When a Sc2Ni2Sn(100) slab in P4/mbm, #127 (d_slab = 7.0 Å) is calculated with r2SCAN meta-GGA, the average DOS within approximately ±0.2 eV of the Fermi level is 0.664 states/eV per atom.

When a substitutional S impurity at the Se site in Ca6Pb2NSe in Fm-3m, #225 (1 in every 4 substituted) is calculated with GGA-PBEsol, the a-axis length is 10.23 angstrom, the average nearest-neighbor distance at the 6-coordinate dopant site is 2.706 angstrom and the per-atom volume change ΔV/V0 is -1.027 %.

We ran GGA-PBEsol on InGaPSb in R3m, #160 and found that its average DOS within approximately ±0.4 eV of the Fermi level is 0.158 states/eV per atom.

When a substitutional P impurity at the Ge site (site 1 of 3) in Si4Ge3Sn in P3m1, #156 (1 in every 12 substituted) is calculated with GGA-PBEsol, the substitution energy is 0.3 eV.

When the neutral Rh vacancy in LiRh in P-6m2, #187 (lithium-rich, 36 atoms/cell) is calculated with GGA-PBEsol, the E_f is 1.7 eV.

When a substitutional Al impurity at the In site in Sc3InN4 in Pmmm, #47 (1 in every 4 substituted) is calculated with GGA-PBE, the substitution energy is -2.7 eV.

We ran GGA-PBEsol on a tantalum phosphide(11-20) slab in P-6m2, #187 (d_slab = 8.2 Å) and found that its electron work function is 4.3 eV.

We ran GGA-PBEsol on TiNbC in P3m1 and found that its average DOS within approximately ±0.2 eV of the Fermi level is 1.014 states/eV per atom and its Fermi velocity averaged over the Fermi surface is 2.518 10⁵ m/s.

We ran GGA-PBE on a HfPtGe2(100) slab in Pmn2_1, #31 (d_slab = 3.9 Å) and found that its ionisation energy is 4.2 eV.

When Al2PAs in R3m, #160 is calculated with HSE06 hybrid DFT, the calculated VBM–CBM gap is 2.1 eV.

We ran PET-OMat-S+D3(BJ) (machine-learned potential) on BiSb3S4Br4 in Pm, #6 and found that its heat of formation is -0.7 eV/atom.

When a 2D slab of Sn3S2Se4 in Cm, #8 (thickness of 2 layers) is calculated with GGA-PBEsol, the reciprocal of the direction-averaged inverse hole effective mass is 0.355 m₀.

We ran DFT-LDA on neutral Pb on the Sb site in PbSb2O3S3 in Cm, #8 (vs. pure elements, 27 atoms/cell) (remark: doubtful: it includes the strain energy of another functional's geometry) and found that its E_f is 2.0 eV.

We ran PET-OMAD-S (machine-learned potential) on a neutral Al vacancy (next to 8 Al, 1 Nb and 3 Ti) in TiNbAl6 in C2/m (24-atom cell, from the pure elements) and found that its E_f is 2.4 eV.

When PZT 50/50 in Amm2, #38 is calculated with PBE0, the calculated VBM–CBM gap is 4.0 eV.

We ran HSE06@PBE on a wurtzite beryllium oxide(10-10) slab in P6_3mc, #186 (d_slab = 11.7 Å) and found that its electron affinity χ is 1.1 eV. As measured, BeO (P63mc) has an electron affinity of 1.5 eV.

We ran GGA-PBEsol on a Rb2LiFeF6(11-20) slab in P-3m1, #164 (d_slab = 9.1 Å) and found that its net magnetization is 0.5 μB per atom.

We ran r2SCAN meta-GGA on CuAl3 in R-3m, #166 (remark: doubtful) and found that its average DOS within approximately ±0.2 eV of the Fermi level is 0.405 states/eV per atom and its Fermi velocity averaged over the Fermi surface is 8.996 10⁵ m/s.

We ran GGA-PBE on In2GaSbAs2 in P3m1, #156 and found that its a-axis length is 4.384 angstrom and its length of lattice vector c is 10.73 angstrom.

When a rutile germanium dioxide(100) slab in P4_2/mnm, #136 (d_slab = 6.6 Å) is calculated with GGA-PBEsol, the mean nearest-neighbour (NN) spacing is 1.847 angstrom, the film thickness t from the outermost nuclear positions is 6.353 angstrom and the minimum atomic pair distance r_min is 1.822 angstrom.

We ran GGA-PBE on a Sr2ZrTiO6(100) slab in I4/m, #87 (d_slab = 11.4 Å) and found that its calculated min. direct gap is 2.985 eV.

We ran GGA-PBE on an InGa2N3(100) slab in Cmc2_1, #36 (d_slab = 10.0 Å) and found that its ionisation energy is 6.1 eV.

When an Au2InSb(100) slab in P2_1/m, #11 (d_slab = 11.2 Å) is calculated with PBE+D3(BJ), the electron work function is 4.5 eV.

When the (010) surface of FeNbO4 in Cmmm (6.7 Å film) is calculated with SevenNet-0 (machine-learned potential) (remark: not the ground state), the surface energy σ is 0.3 J m-2.

When In2AlGa5O12 in P1, #1 is calculated with GGA-PBEsol, the calculated VBM–CBM gap is 1.6 eV.

We ran GGA-PBE on a stannite copper cadmium germanium selenide(100) slab (d_slab = 11.5 Å) (remark: doubtful: it includes the strain energy of another functional's geometry) and found that its surface energy σ is 0.7 J m-2.

We ran PBE+D3(BJ) on the (110) surface of rock-salt CaO in Fm-3m (13.7 Å film) (remark: doubtful: it includes the strain energy of another functional's geometry) and found that its surface energy σ is 1.8 J m-2. Experiment gives CaO (Fm-3m) a mean surface energy of 1.31 J/m² (296 K, total surface energy, heat of solution).

When the (11-20) surface of CoPd in P-6m2 (7.9 Å film) is calculated with GGA-PBEsol, the electron work function is 4.7 eV.

When Al substituting for Ge in WMoGe2Si2 in Cmmm (1 in 12) is calculated with r2SCAN meta-GGA, the a-axis length is 4.616 angstrom, the unit-cell parameter b is 8.017 angstrom, the length of lattice vector c is 4.607 angstrom, the average nearest-neighbor distance at the 10-coordinate dopant site is 2.666 angstrom and the per-atom volume change ΔV/V0 is -0.108 %.

When a substitutional Cl impurity at the S site (site 1 of 6) in HgZnS2 in P3m1, #156 (1 in every 18 substituted) is calculated with GGA-PBEsol, the substitution energy is 0.0 eV.

When RuPdSi4 in R-3m is calculated with GGA-PBE, the average DOS within approximately ±0.4 eV of the Fermi level is 0.351 states/eV per atom.

When In2SeS in P-6m2, #187 is calculated with DFT-LDA, the calculated largest eigenvalue gap in the neighborhood of the Fermi level is 0.249 eV and the calculated gap between the highest occupied and lowest unoccupied levels is 0.249 eV.